DFT results

amorphous 2:3:1 indium-gallium-zinc oxide, O atom (bonded to 1 In and 2 Ga; 3.36 Å from the defect) at interstitial H (charge -1; as H on metal; nearest metals In at 1.7 Å, In at 3.0 Å, Ga at 3.1 Å, Ga at 3.3 Å and Ga at 3.6 Å) by r²SCAN (remark: such values missed their lab check; a learned potential made the glass; usually not the lowest form at this charge) => quadrupole coupling C_Q of ¹⁷O 4.50 MHz, field-gradient asymmetry η 0.77
a-In-Ga-O (cation ratio In:Ga = 2:1), O atom (of a hydroxyl; neighbours In at 2.18 Å (which has 5 O), In at 2.18 Å (6 O); H at 0.968 Å; 0.97 Å from the defect) at interstitial H (charge -1; as a hydroxyl; nearest metals In at 2.5 Å, In at 2.6 Å, In at 2.7 Å, Ga at 2.8 Å and Ga at 3.1 Å) by LAK on r²SCAN geometries (remark: such values missed their lab check; a learned potential made the glass; metals trap two of the electrons, and in HSE06 such forms are almost never as stable as charge +1; includes a lasting rearrangement of the glass; the sign means little, as η is near 1) => quadrupole coupling C_Q of ¹⁷O 6.80 MHz, field-gradient asymmetry η 0.97
amorphous 1:4:1 indium-gallium-zinc oxide, O atom (bonded to 1 In, 1 Ga and 1 Zn at 1.79 to 2.09 Å), defect-free, melt-quenched sample 5 by HSE06 on r²SCAN geometries (remark: such values missed their lab check; a learned potential made the glass) => quadrupole coupling C_Q of ¹⁷O 3.96 MHz